Simulation summary

1. Ti3Au (P4/mmm), +2% biaxial strain in the (001) plane: hybrid DFT (HSE06) lowest optical phonon frequency at Γ (imaginary shown as negative) 95.95 cm^-1
2. HfWO4 (I4_1md): DFT (r2SCAN) lowest optical phonon frequency at Γ (imaginary shown as negative) 84.58 cm^-1
3. Zn4SSeTe2 (Amm2): PET-OMat-S (machine-learned potential) lowest optical phonon frequency at Γ (imaginary shown as negative) 42.04 cm^-1
4. Lu4Pd3PtBi4 (P-43m): hybrid DFT (HSE06) lowest optical phonon frequency at Γ (imaginary shown as negative) 76.99 cm^-1